r2SCAN with spin–orbit coupling gives NaTl₂AsCl₆ (R3̄) a VB spin splitting of 0.00 meV, an α (VB spin splitting) of 0.00 eV Å, a magnitude of the conduction-band spin splitting of 0.00 meV and a spin-splitting parameter α of the conduction band of 0.00 eV Å.

r2SCAN+U gives Rb₅Ce₂F₁₂ (C2/m) a plasma frequency of 0.06 eV, a Fermi-surface rms average of v_F of 0.06 ×10⁵ m/s, a λ × ρ_0 of 802 ×10⁻¹⁶ Ω m², a smallest principal plasma frequency of 0.00 eV, a largest intraband plasma frequency of 0.11 eV and a ρ × λ (best axis) of 269 ×10⁻¹⁶ Ω m².

HSE gives C12H24MnN10O8 (P-1) a calculated band gap of 3.54 eV.

r²SCAN gives ZrTi₂Pd (P4/mmm) a 4d orbital population per Zr atom (occupied states) of 3.3, an E_F-referenced center of mass of the occupied Zr 4d partial DOS of -1.44 eV, a 3d orbital population per Ti atom (occupied states) of 2.8, an E_F-referenced center of mass of the occupied Ti 3d partial DOS of -1.47 eV, a 4d orbital population per Pd atom (occupied states) of 9.2 and an E_F-referenced center of mass of the occupied Pd 4d partial DOS of -4.06 eV.